DFT results

Within transition-state theory on r2SCAN+rVV10 (no better than guessing on published processes), the initial uptake of MoOCl4 after the inhibitor bis(dimethylamino)dimethylsilane (100 Pa; a full layer wherever it stays) on bare W(110) as against amorphous SiO2 with 4.1 × 10¹⁴ OH/cm² (10 Pa precursor partial pressure) (remark: this method missed its lab check on sticking probabilities; first steps on ideal surfaces, not a film's selectivity; one patch of a glass that a learned potential made; the slab has a lower form; this approach missed its lab check on selectivity; uptake on W(110) is rough) is found to have an orders of magnitude by which uptake on W(110) is faster than on SiO2 at 250 °C of 7.6.